Compound & Space group & System & Method & Remark & Result \\
\hline
gas-phase ligand exchange between MoO$_{2}$Br$_{2}$ and SiH$_{2}$Cl$_{2}$ to form MoO$_{2}$BrCl and SiH$_{2}$BrCl & - & - & PBE0-D3(BJ)//ωB97X-D3(BJ) & not checked against measurements & ΔH of reaction at 298 K 9.3 kJ/mol \\
Si$_{40}$C$_{44}$H$_{60}$ model of a-SiC:H at 42 at% H & - & reaction Si-CH3 + NH3 → Si-NH2 + CH4 of one molecule with one Si-CH3 bond, single typical site, bond length 1.88 Å, first shell of target Si: 4 C, of leaving C: 3 H and 1 Si, angles to the bond at C: 106°, 108°, 120° & PBE0-D3(BJ) on r2SCAN+rVV10 geometries & barely checked against measurements; the glass is a bond-switching model; probably about 0.2 eV too low, to judge by coupled cluster on molecules & TS energy (relative to the isolated molecule and bare glass) 2.55 eV; E$_{a}$ (from the molecule's lowest state next to the bond) 2.58 eV \\
4H-SiC & - & F on the C site next to O at an interstitial site, 4H polytype, charge 0, spin 1/2, on the quasi-cubic site of C, about Cs symmetry, nucleus: Si with 4 C at 1.88 to 1.92 Å, 2.85 Å from the atom with the most spin, mean of 2 alike & HSE06 & probably depends on the cell's size; the isotropic part lacks core polarization & ²⁹Si isotropic hyperfine coupling constant -30.5 MHz; anisotropic ²⁹Si hyperfine constant b (A∥ = a + 2b) -2.54 MHz \\
the gas-phase dissociative ionization e⁻ + BaF2 → BaF⁺ + F + 2 e⁻ & - & - & ωB97M-V//ωB97X-D3(BJ) & not checked against measurements & thermochemical threshold E$_{th}$(0 K) 10.75 eV \\
gas-phase dissociative electron attachment e⁻ + EtOH → C2H5 + OH⁻ & - & parent molecule: ethanol & r2SCAN-D4//ωB97X-D3(BJ) & not checked against measurements & thermochemical threshold E$_{th}$(0 K) 2.06 eV \\
Pt$_{7}$Zn$_{12}$ & Pbam, no. 55 & - & rev-vdW-DF2 & not checked against measurements & ΔE$_{f}$ -0.5 eV/atom \\
amorphous WO$_{3}$ surface bearing 4.1 OH groups per square nanometer, a model of the native oxide on W metal & - & reaction O-H* + HfCp2Cl2 → O-Hf(C5H5)2Cl* + HCl (HfCp2Cl2 = dichlorobis(cyclopentadienyl)hafnium), A = 1.46 nm², P = 10 Pa & transition-state theory on optB88-vdW//r2SCAN+rVV10 & not checked against measurements; a structure isn't fully relaxed; one patch of a glass that a learned potential made & −k$_{B}$ d ln k$_{des}$/d(1/T) of the gaseous product at 250 °C 0.50 eV; log10 k$_{des}$ (k$_{des}$ in s⁻¹) for the gaseous product at 250 °C 10.4 \\
amorphous SiO2 with 2.1 OSiMe3 and 2.1 OH per nm² & - & C atom (in C2H4O2; bonded to 3 H and C) of reacted acetic acid (turned into C3H7O2 (with CH3 from the slab, on Si)), coverage 0.69 × 10¹⁴ cm⁻² & r2SCAN ΔSCF on r2SCAN+rVV10 geometries & not checked against measurements; one small patch, and a learned potential made the glass; the surface is metastable, as it has a lower form; other products may be lower & chemical shift ΔE$_{b}$ of the carbon 1s binding energy relative to carbon bonded to 3 hydrogen atoms and to carbon in AcOH vapour -1.89 eV; initial-state contribution to the C 1s core-level shift relative to C bonded to 3 H and C in gas-phase AcOH -0.99 eV; final-state contribution to the C 1s core-level shift relative to C bonded to 3 H and C in gas-phase AcOH -0.90 eV \\
gaseous Sb(SiH3)2 & - & name: bis(silyl)antimony & binary-encounter-Bethe (BEB) theory on Hartree-Fock orbitals with an ωB97M-V threshold & not checked against measurements & electron-impact total ionization cross section (TICS) at 10 eV 0.491 Å²; electron-impact total ionization cross section (TICS) at 12 eV 1.71 Å²; electron-impact total ionization cross section (TICS) at 15 eV 3.87 Å²; electron-impact total ionization cross section (TICS) at 20 eV 7.41 Å²; electron-impact total ionization cross section (TICS) at 30 eV 11.7 Å²; electron-impact total ionization cross section (TICS) at 50 eV 14.0 Å² \\
bare amorphous Al$_{2}$O$_{3}$ surface & - & inhibitor layer of (dimethylamino)trimethylsilane (bound by SiMe3(NMe2) → SiC4H12N* + CH3*), in-plane cell area 1.11 nm² & ωB97M-V//r2SCAN+rVV10 & r2SCAN+rVV10 missed its lab check on layers' densities and losses; one more molecule would fit; one patch of a glass that a learned potential made & reaction energy per added molecule from 0 to 0.9 per nm² -2.67 eV; reaction energy per added molecule from 0.9 to 1.8 per nm² -0.95 eV \\
the first intermediate in the aqueous cleavage of the Si-O bond of Si(OH)3-OGa(OH)2(H2O) (a cluster model of a silicate of Ga) by HF & - & 3 further explicit waters, etchant at 1 mol/L, associative path; at this point: adduct & B3LYP-D4/C-PCM & - & internuclear distance of the scissile Si–O bond to the leaving group 1.633 Å; new Si–F bond length 1.884 Å; angle θ between the newly formed bond and the bond to the leaving group (LG) 90 deg \\
(2×1)-reconstructed Si(100) surface with each dimer atom capped by a single H & - & band of the N-C stretch of CH2 bonded to C and N (mixed with the rock of CH3 bonded to C; C-C stretch of CH3 bonded to C; the lower in wavenumber of 2 such; one mode per cell) at the reacting site after the step Si-H* + Hf(NEtMe)4 → Si-Hf(NEtMe)3* + HNEtMe, 1.2 nm² per periodic cell & rev-vdW-DF2 & not checked against measurements; the product may have lower forms & IR band intensity per simulation cell (electric field along the surface normal) 0.0 km/mol \\
decomposition of TiF$_{3}$* to TiF$_{2}$* + F* over silicon-terminated C54 TiSi$_{2}$(111) with additional preadsorbed silicon (8.8 atoms/nm²) & - & slab cell with a surface area of 1.36 nm² & optB88-vdW//rev-vdW-DF2 & the same calculation in rev-vdW-DF2 missed its lab check on clean surfaces' barriers & forward barrier E$_{a}$,fwd, referenced to the adsorbed reactant 0.59 eV; reverse activation energy relative to the separately adsorbed products 0.61 eV; E$_{TS}$(covered) − E$_{TS}$(clean), both relative to the gas phase 0.12 eV \\
gaseous Ga(vinyl)3⁺ & - & doublet, cation of: trivinylgallium & ωB97X-D3(BJ) & - & net atomic charge of gallium in the Hirshfeld scheme 0.60 e; least positive Hirshfeld charge on one vinyl ligand 0.00 e; most positive Hirshfeld charge on one vinyl ligand 0.38 e; Hirshfeld spin population ρ$_{spin}$(Ga) 0.10; lowest Hirshfeld spin population on one vinyl ligand 0.02; highest Hirshfeld spin population on one vinyl ligand 0.81 \\
a-InGaZnO (In:Ga:Zn = 1:3:6) & - & Ga atom (bonded to 4 O; 1.82 Å from the defect) at an O vacancy (charge +2; the missing O was bonded to 2 Ga and 1 Zn; nearest metals Ga at 1.8 Å, Zn at 2.0 Å, Ga at 2.7 Å, Zn at 3.0 Å and Zn at 3.5 Å) & LAK on r2SCAN geometries & such values missed their lab check; a learned potential made the glass; includes a lasting rearrangement of the glass & C_Q(⁷¹Ga) -22.3 MHz \\
non-polar orthorhombic (Pbcn) HfO2 & - & clamped to the polar phase's (111) plane at +2% biaxial strain, in its own lowest orientation & r2SCAN+rVV10 & - & average effective coordination number of Hf 5.8; mean interatomic distance from Hf to its bonded neighbors 2.085 Å; average effective coordination number of O 2.9; mean interatomic distance from O to its bonded neighbors 2.085 Å \\
bare RuAl(110) & - & O atom (bonded to C and Ti) of intact adsorbed Ti(OMe)4, coverage 1.00 per nm² & r2SCAN ΔSCF on r2SCAN+rVV10 geometries & not checked against measurements & core-level O 1s binding-energy shift (relative to O bonded to C and Ti in gaseous Ti(OMe)4, after adding the adsorbate-free surface's work function) -1.22 eV; initial-state part of the O 1s shift (relative to O bonded to C and Ti in gaseous Ti(OMe)4, after adding the adsorbate-free surface's work function) 0.86 eV; final-state (screening) part of the O 1s shift (relative to O bonded to C and Ti in gaseous Ti(OMe)4, after adding the adsorbate-free surface's work function) -2.08 eV \\
solid W(C6H9)(C5H5)(CO)2 (C6H9 has SMILES C1=CCCC[CH-]1) & - & molecular solid, P21/c, 4 f.u. per primitive cell, assumed isostructural with the chromium analogue & PBE0-D4//rev-vdW-DF2 & the same calculation in rev-vdW-DF2 missed its lab check on differences between like compounds & electronic energy change on sublimation (no vibrational terms) 103.8 kJ/mol; ΔH$_{subl}$ at 298 K (est., static energy less 2RT) 98.9 kJ/mol; dispersion component (D4) of the static energy of sublimation 102.2 kJ/mol \\
dissociation step acacH(ad) → acac(ad) + H(ad) on the Rh(111) facet & - & Hacac: acetylacetone (enol), acac: acetylacetonate & harmonic transition-state theory on r2SCAN+rVV10//rev-vdW-DF2 & the same calculation in rev-vdW-DF2 missed its lab check on barriers; the slab's lower magnetic state isn't used & log₁₀ of the forward rate constant k$_{f}$ (s⁻¹) at 200 °C 6.0; log₁₀ of the forward rate constant k$_{f}$ (s⁻¹) at 300 °C 7.3; log₁₀ of the forward rate constant k$_{f}$ (s⁻¹) at 400 °C 8.2; log10 of the reverse rate constant in s⁻¹ at 300 °C, per site at unit coverages 4.3; log10 of the reaction probability per incident gas molecule at 300 °C 0.0 \\
amorphous indium-zinc oxide (1:2 In:Zn) & - & O atom (of those within 4 Å) whose 1s level changes most at an O vacancy (charge +2) & HSE06 on r2SCAN geometries & such values missed their lab check; a learned potential made the glass; some sites aren't minima in HSE06; some sites include a lasting rearrangement of the glass & ¹⁷O C_Q magnitude (mean of 8 sites) 3.66 MHz; smallest absolute ¹⁷O quadrupole coupling constant C_Q among 8 sites 1.57 MHz; ¹⁷O C_Q magnitude (max of 8 sites) 5.77 MHz; 1σ dispersion in the magnitude of C_Q (e²qQ/h) for ¹⁷O over 8 sites 1.41 MHz \\
reaction Si2H6* → 2 SiH3* on Si-terminated tetragonal MoSi2(112) precovered with 7.3 O per nm² & - & slab cell with a surface area of 1.24 nm² & rev-vdW-DF2 & this method missed its lab check on clean surfaces' barriers; the layer has a lower arrangement that the search missed; the surface itself rearranges; counts from the reactant's rearranged layer; may include a further rebuilding of the surface; DFT didn't follow the whole path & E$_{TS}$(covered) − E$_{TS}$(clean), both relative to the gas phase -0.22 eV \\
surface reaction HCl(ads) → Cl(ads) + H(ads) on Co/Si-terminated CoSi$_{2}$(110) & - & - & optB88-vdW//rev-vdW-DF2 & not checked against measurements & ΔE of reaction with adsorbates at infinite separation -1.06 eV \\
decomposition of H$_{2}$* to 2 H* on Al-terminated Al$_{3}$Ta(110) & - & - & harmonic transition-state theory on rev-vdW-DF2 & this method missed its lab check on barriers & log₁₀ of the forward rate constant k$_{f}$ (s⁻¹) at 200 °C 0.3; log₁₀ of the forward rate constant k$_{f}$ (s⁻¹) at 300 °C 1.9; log₁₀ of the forward rate constant k$_{f}$ (s⁻¹) at 400 °C 3.0; log10 of the reverse rate constant in s⁻¹ at 300 °C, per site at unit coverages 6.3; log10 of the reaction probability per incident gas molecule at 300 °C -9.6 \\
reaction Al(hfac)* → Al* + hfac* on Ir(111) & - & hfac: hexafluoroacetylacetonate & harmonic transition-state theory on RPBE//rev-vdW-DF2 & - & log₁₀ of the forward rate constant k$_{f}$ (s⁻¹) at 200 °C -6.3; log₁₀ of the forward rate constant k$_{f}$ (s⁻¹) at 300 °C -3.0; log₁₀ of the forward rate constant k$_{f}$ (s⁻¹) at 400 °C -0.7; log10 of the reverse rate constant in s⁻¹ at 300 °C, per site at unit coverages 10.9 \\